Simulation summary

TM run on Sc2InN3 [P2/m] finished: theoretical maximum bandgap in the neighbourhood of the Fermi energy = 0.888 eV, theoretical E_LUMO − E_HOMO = 0.888 eV
GGA-PBEsol run on CoPt2Ni [P4/mmm] finished: net spin moment = 0.8 μB/atom
r²SCAN+SOC run on WRuCu2Al6 [Amm2] finished: mean density of states in a window of roughly ±0.2 eV centred on EF = 0.416 states/eV per atom
AM05 run on MgInBr3(010) [Pnma], 3.9 Å thick film finished: theoretical energy band gap = 3.7 eV
PET-OMat-S (machine-learned potential) run on W4Mo3 [R3m] finished: atomic volume = 16 Å³ per atom
vdW-DF-cx run on LiScRhSb [F-43m], Ru substituting for Rh, 1 in 8 (remark: doubtful: it includes the strain energy of another functional's geometry) finished: ΔE_sub = 1.1 eV
r²SCAN run on V2Mo(110) [I4/mmm], 12.8 Å thick film finished: mean density of states in a window of roughly ±0.2 eV centred on EF = 1.119 states/eV per atom
PET-OMat-S (machine-learned potential) run on HfAuN [Pmmn] (remark: doubtful) finished: ΔHf = -1.2 eV/atom
rMS-RPBEl run on Sc2Rh3Ga(10-10) [P-3m1], 11.4 Å thick film finished: workfunction = 3.6 eV
GGA-PBEsol run on beta1-Cu3Al [Fm-3m], Pt_Al, 1/8 substitution (remark: doubtful) finished: ΔE_sub = 0.4 eV
HISS run on Sr2Sn2Bi(110) [Cmmm], 13.1 Å thick film finished: mean density of states in a window of roughly ±0.2 eV centred on EF = 0.333 states/eV per atom
r²SCAN run on Mg3Pt3Al2 [P6_3/mcm], neutral V_Al, periodic cell with 32 atoms finished: mean radial shift ⟨Δr⟩ of the defect's first neighbours (negative if inward) = 0.006 Å, maximum displacement of a host atom from its unrelaxed position = 0.191 Å
SOGGA run on FeCo2NiPd [P-1] (remark: doubtful: it includes the strain energy of another functional's geometry) finished: energy relative to the composition-weighted average of FeCo2Ni2 and FeCo2Pd2 in their C2/m forms = 9.909 meV atom⁻¹
r²SCAN+D3(BJ) run on InGa7Se6S2 [P3m1], Cd substituting for In, 1 in 4 finished: unit-cell edge length a = 3.741 Å, lattice parameter c = 31.92 Å, ⟨d⟩ from the doped site to its 4 NNs = 2.603 Å, volume change per atom = -0.728 %
r²SCAN+rVV10 run on alpha-TiCl3, free-standing 2D crystal, 2L finished: electron affinity = 5.3 eV
WC run on Pd8SbTe2, film, in (100) orientation,, slab thickness of about 7 Å, surface indexed in the ordered cell finished: workfunction = 4.6 eV
GGA-PBEsol run on Ru4Zn2SnGe [P4/mmm], neutral Ge-on-Zn antisite (8-fold site), 32-atom cell finished: mean density of states in a window of roughly ±0.4 eV centred on EF = 0.829 states/eV per atom
PET-OMat-S (machine-learned potential) run on BaB6 [Pm-3m], (311) surface, 5.1 Å film finished: surface energy per unit area = 1.8 J/m2
PET-MAD-S 1.6 (machine-learned potential) run on SnSi4C [Imm2] finished: θD from elastic constants = 499.5 K
optB88-vdW run on ZnCdO2 [Cm] (remark: doubtful: it includes the strain energy of another functional's geometry) finished: energy relative to the composition-weighted average of ZnO and CdO in their P63mc forms = 5.854 meV atom⁻¹
N12 run on WOF3, Ta_W in a sheet, 1/4 substitution finished: mean density of states in a window of roughly ±0.4 eV centred on EF = 0.410 states/eV per atom
r²SCAN run on MgZn2O3 [Cc], S_O (site 1 of 3), 1/18 substitution finished: unit-cell edge length a = 5.626 Å, b-axis length = 9.757 Å, lattice parameter c = 5.642 Å, ⟨d⟩ from the doped site to its 4 NNs = 2.266 Å, volume change per atom = 3.119 %
BEEF-vdW run on UPd2S4 [C2/c], Se_S, 1/16 substitution (remark: doubtful) finished: theoretical maximum bandgap in the neighbourhood of the Fermi energy = 0.203 eV
HSE06 run on SrCa3Ge2(110) [Pmc2_1], 8.5 Å thick film finished: theoretical energy band gap = 0.4 eV